First-principles data

In$_{3}$Ga$_{2}$Al$_{2}$P$_{7}$ (No. 160) was studied in PBEsol, where its softest optical mode frequency at q = 0 (negative if unstable) equals 36.23 cm-1.
Hf$_{2}$GeN (No. 194) was studied in SevenNet-l3i5 (machine-learned potential) (remark: without LO-TO splitting), where its highest-frequency Γ mode without LO–TO splitting equals 412 cm-1.
Within TPSSh, In$_{2}$GaAl$_{2}$As$_{5}$ (No. 119) (fixed In$_{2}$GaAl$_{2}$P$_{5}$ cell) is found to have a theoretical smallest direct gap of 1.731 eV.
Within PBEsol, CsKNa$_{3}$H$_{5}$ (No. 8) is found to have a cell volume per atom of 19.5 Å3/atom.
GaAl$_{3}$P$_{3}$Sb (No. 156) was studied in MACE-MPA-0 (machine-learned potential), where its elastic constant C$_{44}$ equals 33.58 GPa, its Poisson's ratio (Hill) equals 0.300, its Vickers hardness (empirical model) equals 5.388 GPa, its longitudinal wave speed c$_{L}$ in a polycrystal equals 6.128 km/s, its transverse elastic wave velocity in the polycrystal equals 3.278 km/s and its Θ$_{D}$ (elastic) equals 384.2 K.
Within r2SCAN, hexagonal diamond silicon ((0001) biaxial strain, ε = -1.5%) is found to have a cell parameter a of 3.772 Å, a c-axis length of 6.368 Å, a theoretical density of 2.378 g/cc, a ⟨d$_{NN}$⟩ of 2.327 Å, a shortest Si–neighbor distance in the first coordination shell of 2.327 Å and a longest Si bond length in the first coordination shell of 2.364 Å. Experiment gives unstrained Si (diamond cubic, Fd-3m) a density of 2329 kg/m³ (298 K). Experiment gives unstrained Si (δ-Si, α-La type, P63/mmc) a = 3.8, c = 6.28 Å (decompressed from β-Si).
NbTaCo (No. 74) was studied in r2SCAN, where its cell volume per atom equals 15.6 Å3/atom.
Within r2SCAN, RuRh$_{7}$ (No. 225) (fixed RuPt$_{7}$ cell) is found to have an electron-phonon coupling strength λ of 0.650 and an electronic mean free path at T = 300 K of 3.674 nm.
Within PBEsol+DMFT, Co3Ga2Ge (Cmmm) (+2.4% shear strain between [100] and [001]) is found to have a maximum dynamically screened moment of a d shell in the paramagnetic state of 0.324 μ_B, a largest unscreened (instantaneous) d-shell local moment of 1.377 μ_B and a mass enhancement m*/m of 1.613.
Sc$_{2}$InYN$_{4}$ (No. 65) was studied in LDA, where its Voigt–Reuss–Hill shear modulus equals 125.7 GPa, its Hill Young's modulus E$_{H}$ equals 312.9 GPa, its Poisson's ratio (Hill) equals 0.245, its longitudinal wave speed c$_{L}$ in a polycrystal equals 7.857 km/s and its transverse elastic wave velocity in the polycrystal equals 4.564 km/s.
ZrRhPdAu (No. 47) was studied in SOGGA, where its softest optical mode frequency at q = 0 (negative if unstable) equals 127.3 cm-1.
Within LAK, 3R-niobium diselenide (No. 160) ((0001) biaxial strain, ε = -0.5%) is found to have a DOS near E$_{F}$ (about ±0.2 eV) of 0.881 states/eV per atom and a mean Fermi speed of 2.391 10⁵ m/s.
Within GW (G0W0 from r2SCAN), Ba$_{6}$MgZnO$_{8}$ (No. 155) is found to have a theoretical bandgap energy of 3.51 eV.
Within PBEsol, GePb2C2Sn (P3m1) is found to have a DOS near E$_{F}$ (about ±0.2 eV) of 0.447 states/eV per atom, a Voigt–Reuss–Hill shear modulus of 13.62 GPa, a Hill Young's modulus E$_{H}$ of 38.20 GPa, an elastic constant C$_{11}$ of 122.6 GPa, an elastic constant C$_{12}$ of 46.87 GPa and an elastic constant C$_{13}$ of 43.47 GPa.
Within LDA, Ca$_{6}$HfSe$_{8}$ (No. 225) is found to have a cell volume per atom of 25.4 Å3/atom.
Within r2SCAN+SOC, Sn$_{2}$GePb$_{5}$ (No. 35) is found to have a DOS near E$_{F}$ (about ±0.2 eV) of 0.151 states/eV per atom.
Ga$_{7}$As$_{6}$N (No. 119) was studied in HISS, where its theoretical smallest direct gap equals 1.255 eV.
Within MACE-MPA-0 (machine-learned potential), Sn3GeSi (R3m) (+1.8% shear strain between [1-100] and [0001]) is found to have a softest optical mode frequency at q = 0 (negative if unstable) of 22.05 cm-1.
Within PBEsol+DMFT, CrIr (No. 123) is found to have a maximum dynamically screened moment of a d shell in the paramagnetic state of 0.577 μ_B, a largest unscreened (instantaneous) d-shell local moment of 2.127 μ_B and a mass enhancement m*/m of 1.476.
Within r2SCAN-L, Hf$_{2}$GaO (No. 194) is found to have a cell volume per atom of 15.2 Å3/atom.
Within HSE06, Mg$_{3}$La$_{3}$Zn$_{2}$Al (No. 189) is found to have a B$_{0}$ of 46 GPa.
Within r2SCAN, TaCu$_{2}$Al (No. 123) (fixed TaRh$_{2}$Al cell) is found to have a ⟨d$_{NN}$⟩ of 2.624 Å and a ⟨d$_{NN}$⟩ (Cu site, 13-fold coordination) of 2.776 Å.
Within PBEsol, RuIr$_{3}$ (No. 47) is found to have a DOS near E$_{F}$ (about ±0.2 eV) of 0.868 states/eV per atom, a mean Fermi speed of 5.987 10⁵ m/s, a free-carrier plasma energy averaged over all directions of 9.747 eV and a ⟨ρλ⟩ (orientational average) of 4.093 10⁻¹⁶ Ω m².
Within r2SCAN, LaYPt$_{2}$B$_{2}$N$_{2}$ (No. 99) is found to have a phonon resistivity ρ$_{ph}$ perpendicular to c at T = 300 K of 37.45 uOhm cm, a phonon contribution to the c-axis resistivity at 300 K of 32.40 uOhm cm, an electron-phonon coupling strength λ of 0.759 and an electronic mean free path at T = 300 K of 4.907 nm.